Simulation summary

- vacant O site in amorphous In–Ga–Zn oxide (In:Ga:Zn = 1:3:2), structure 1, 168 atoms per cell: HSE06 + transition-state theory with r²SCAN prefactors (remark: a learned potential made the glass; not checked against measurements; corrected for the glass's own relaxation) activation energy for defect diffusion (charge +2, 100–400 °C) 1.62 eV, log10 of the diffusion pre-exponential factor D_0 in cm²/s, charge state +2, 100 to 400 °C -1.6
- amorphous SiO2 surface with 4.1 OH groups per nm², band of the antisymmetric deformation of SiH3 bonded to O (2 modes per cell) at the reacting site after the step O-H* + SiH3(NiPr2) → O-SiH3* + HNiPr2, supercell cross-section 1.5 nm²: r²SCAN+rVV10 (remark: such values missed their lab check in r2SCAN+rVV10; one small patch, and a learned potential made the glass; the product may have lower forms) mean harmonic wavenumber weighted by IR intensity 956 cm-1, ω_harm (D in place of H) 692 cm-1
- SiGe (F-43m) with 6.25% of the Ge atoms replaced by Sn (1.5×10²¹ cm⁻³), ordered alloy supercell, periodic charge-neutral doping, pristine r2SCAN lattice constants, SOC not included: LAK on r²SCAN geometries (remark: not checked against measurements) dopant-induced VB edge shift (host-core reference) 0.049 eV, retained spectral weight at the valence band maximum (VBM) 98 %, Sn character of the VBM 6.1 %, CBM shift upon doping, with host-core alignment 0.006 eV, spectral weight retained by the conduction band edge 99 %, Sn share of the CB edge 4.0 %
- polar orthorhombic ZrO2 whose cation sites are 12.5% Gd and 6.25% Ti, with 3.12% of the O sites vacant to compensate, fully relaxed Zr26Gd4Ti2O62 supercell, one special quasi-random structure: hybrid DFT (HSE06) (remark: not checked against measurements; the polar phase is strongly distorted; 4f levels left out) calculated band-gap energy (counting any defect levels) 4.68 eV
- pair of neutral As and Bi atoms in vacuum, zero of energy at infinitely separated atoms, lowest electronic state obtained: scalar-relativistic ωB97M-V (remark: not checked against measurements; lacks spin-orbit coupling, which matters here) interatomic potential energy U(r) at r = 1.1 Å 150.3 eV, interatomic potential energy U(r) at r = 1.2 Å 96.70 eV, interatomic potential energy U(r) at r = 1.3 Å 62.72 eV, interatomic potential energy U(r) at r = 1.4 Å 40.55 eV, interatomic potential energy U(r) at r = 1.5 Å 25.74 eV, interatomic potential energy U(r) at r = 1.6 Å 15.72 eV
- amorphous In-Zn oxide (In:Zn = 1:1), In atom (bonded to 6 O; 3.75 Å from the defect) at interstitial H (charge +1; as a hydroxyl; nearest metals In at 2.3 Å, Zn at 2.5 Å, In at 2.6 Å, In at 2.6 Å and In at 2.9 Å): DFT (r2SCAN) (remark: not checked against measurements; a learned potential made the glass; without the cell's charged background, about 0.2 eV higher per unit of positive charge; with the core hole its sign may differ) initial-state In 1s binding energy relative to the average for indium in the defect-free film -0.48 eV, In 1s binding energy shift without final-state effects, relative to the same atom in the absence of the defect 0.01 eV
- α-gallium nitride, interstitial iron, charge +2, spin 2, about Cs symmetry, nucleus: Fe with 3 N at 1.93 to 2.08 Å and 6 Ga at 2.31 to 2.60 Å, part of the defect and with the most spin: r²SCAN on HSE06 geometries net unpaired spin inside the atomic Voronoi polyhedron 3.293 electrons
- pair of neutral S and Tc atoms in vacuum, vs. E_cm, classical scattering on the repulsive part of V(r), lowest state found: scalar-relativistic ωB97M-V (remark: not checked against measurements) diffusion cross section at 100 eV 3.72 Å², diffusion cross section at 300 eV 2.34 Å², diffusion cross section at 1000 eV 1.19 Å², diffusion cross section at 3000 eV 0.575 Å²